* LaPdGa3 (I4mm): MACE-MPA-0 (machine-learned potential) elastic modulus C$_{44}$ 40.85 GPa, isotropic Poisson ratio (VRH) 0.317, longitudinal wave velocity of the polycrystalline aggregate 4.009 km s⁻¹, S-wave velocity of the polycrystalline material 2.077 km s⁻¹, θ$_D$ from elastic constants 252.7 K
* rhombohedral ZnSiO$_3$ (R3c): MACE-MPA-0+D3(BJ) (machine-learned potential) elastic modulus C$_{44}$ 118.4 GPa, isotropic Poisson ratio (VRH) 0.261, longitudinal wave velocity of the polycrystalline aggregate 8.631 km s⁻¹, S-wave velocity of the polycrystalline material 4.907 km s⁻¹, θ$_D$ from elastic constants 794.1 K
* rhombohedral RaPdI$_6$ (R$\bar{3}$m): PET-MAD-S 1.6 (machine-learned potential) elastic modulus C$_{44}$ 10.39 GPa, isotropic Poisson ratio (VRH) 0.305, longitudinal wave velocity of the polycrystalline aggregate 2.274 km s⁻¹, S-wave velocity of the polycrystalline material 1.205 km s⁻¹, θ$_D$ from elastic constants 118.2 K
* NaLiSn2I6 (R3): PET-MAD-S 1.6 (machine-learned potential) elastic modulus C$_{44}$ 9.27 GPa, isotropic Poisson ratio (VRH) 0.293, longitudinal wave velocity of the polycrystalline aggregate 2.316 km s⁻¹, S-wave velocity of the polycrystalline material 1.252 km s⁻¹, θ$_D$ from elastic constants 123.2 K
* tetragonal NdCuP$_2$ (I$\bar{4}$m2): PET-OMat-S (machine-learned potential) elastic modulus C$_{44}$ 68.20 GPa, isotropic Poisson ratio (VRH) 0.238, longitudinal wave velocity of the polycrystalline aggregate 5.455 km s⁻¹, S-wave velocity of the polycrystalline material 3.199 km s⁻¹, θ$_D$ from elastic constants 397.2 K
* Cd6HgSe3Te4 (R3m): SevenNet-l3i5+D3(BJ) (machine-learned potential) elastic modulus C$_{44}$ 9.88 GPa, isotropic Poisson ratio (VRH) 0.375, longitudinal wave velocity of the polycrystalline aggregate 3.069 km s⁻¹, S-wave velocity of the polycrystalline material 1.372 km s⁻¹, θ$_D$ from elastic constants 144.9 K
* cubic NaLaAuP (F$\bar{4}$3m): GGA-PBEsol elastic modulus C$_{44}$ 19.03 GPa, isotropic Poisson ratio (VRH) 0.332, longitudinal wave velocity of the polycrystalline aggregate 3.659 km s⁻¹, S-wave velocity of the polycrystalline material 1.837 km s⁻¹, θ$_D$ from elastic constants 218.0 K
* tetragonal Ta$_2$Pt$_2$In (I4/mmm): PET-OMAD-S (machine-learned potential) elastic modulus C$_{44}$ 29.13 GPa, isotropic Poisson ratio (VRH) 0.411, longitudinal wave velocity of the polycrystalline aggregate 3.502 km s⁻¹, S-wave velocity of the polycrystalline material 1.359 km s⁻¹, θ$_D$ from elastic constants 176.6 K